DFT results

Calculations on B3PSb2 (P3m1, #156) (+2% (0001) biaxial strain, out-of-plane dimension fixed) with SevenNet-0 (machine-learned potential) yield a strain-induced change in total energy of 11.61 meV/atom and a mean in-plane stress σ_∥ (positive = tensile) of 5.418 GPa.

Calculations on pyrochlore Cd2O7Sb2 (uniaxial ε_[001] = +3%, ε_⊥ = 0) with PET-OMAD-S (machine-learned potential) yield a strain-induced change in total energy of 8.438 meV/atom and a uniaxial stress (+ tensile, − compressive) of 7.179 GPa.

With LDA, we obtain for w-AlN (-1.5% (0001) biaxial strain, out-of-plane dimension fixed) a strain-induced change in total energy of 7.804 meV/atom and a mean in-plane stress σ_∥ (positive = tensile) of -8.402 GPa.

With WC, we obtain for ordered CuInSe1.5S0.5 (C2, #5) (uniaxial ε_[010] = +1.6%, ε_⊥ = 0) a strain-induced change in total energy of 1.474 meV/atom and a uniaxial stress (+ tensile, − compressive) of 1.221 GPa.

Calculations on BaSrZr2O6 (Amm2) (+2.25% shear strain between [100] and [010]) with MACE-MPA-0 (machine-learned potential) yield a strain-induced change in total energy of 1.728 meV/atom and a shear stress component of 1.627 GPa.

With GGA-PBEsol, we obtain for vacancy-ordered double perovskite Cl6Cs2Sn (-3% (001) biaxial strain, out-of-plane dimension fixed) a strain-induced change in total energy of 5.283 meV/atom and a mean in-plane stress σ_∥ (positive = tensile) of -0.978 GPa.

Calculations on AgCuO8Sr4 (C2/m, #12) (-4.5% (001) biaxial strain, out-of-plane dimension fixed) with GGA-PBE yield a strain-induced change in total energy of 51.14 meV/atom and a mean in-plane stress σ_∥ (positive = tensile) of -14.34 GPa.

Calculations on Ag3Cu3Sn2 (Pm, #6) (uniaxial ε_[010] = +1.5%, ε_⊥ = 0) with PET-OMAD-S (machine-learned potential) yield a strain-induced change in total energy of 1.670 meV/atom and a uniaxial stress (+ tensile, − compressive) of 2.100 GPa.

Calculations on NaNbO3 (R3m, #160) (+1.6% equibiaxial strain in (0001)) with MACE-MPA-0 (machine-learned potential) yield a strain-induced change in total energy of 4.748 meV/atom and a mean in-plane stress σ_∥ (positive = tensile) of 3.549 GPa.

Calculations on AgCuAu2Sn2 (Immm) (+2% biaxial strain in the (010) plane) with GGA-PBE (remark: doubtful) yield a strain-induced change in total energy of 3.506 meV/atom.

With GFN1-xTB (tight binding), we obtain for ordered WS1.75Se0.25 (P3m1, #156) (uniaxial strain ε = +0.8% along [1-100]) a strain-induced change in total energy of 0.656 meV/atom and a uniaxial stress (+ tensile, − compressive) of 1.515 GPa.

With GGA-PBEsol, we obtain for a sheet of AsP (in-plane strain: -1.5%, biaxial) a strain-induced change in total energy of 4.745 meV/atom and an avg. in-plane σ_2D (tension > 0) of -1.327 N/m.

Calculations on monoclinic GaInO3 (C2/m, #12) (+1.5% equibiaxial strain in (001)) with PET-OMat-S+D3(BJ) (machine-learned potential) yield a strain-induced change in total energy of 4.664 meV/atom and a mean in-plane stress σ_∥ (positive = tensile) of 3.874 GPa.

With non-SCC DFTB (tight binding), we obtain for alpha-cristobalite O2Si (uniaxial ε_[001] = -1.5%, ε_⊥ = 0) a strain-induced change in total energy of 0.371 meV/atom and a uniaxial stress (+ tensile, − compressive) of -0.570 GPa.

With LDA, we obtain for BiSb3Te6 (R3m) (-1% biaxial strain in the (0001) plane) a strain-induced change in total energy of 1.473 meV/atom and a mean in-plane stress σ_∥ (positive = tensile) of -0.762 GPa.

With PET-MAD-S 1.6 (machine-learned potential), we obtain for KNaI2 (R-3m) (-3% biaxial strain in the (0001) plane) a strain-induced change in total energy of 5.118 meV/atom and a mean in-plane stress σ_∥ (positive = tensile) of -0.713 GPa.